PET-OMat-S (machine-learned potential) gives Y2TaMoCSi2 (space group Cm) a compression modulus of 137 GPa.